Crystal, Case, Method, ¹⁴N isotropic hyperfine coupling constant [MHz], Dipolar hyperfine coupling T of ¹⁴N (A∥ = A_iso + 2T) [MHz], ¹⁴N nuclear quadrupole coupling constant [MHz], Local spin population from Voronoi analysis [electrons]
AlN, "Mg-Ga pair (MgAl–GaAl), charge 0, spin 1/2, about Cs symmetry, nucleus: N with 4 Al at 1.89 to 1.90 Å, 2.9 Å from the atom with the most spin, mean of 2 alike", PBEsol on HSE06 geometries, 1.60, 2.88, 0.31, 0.055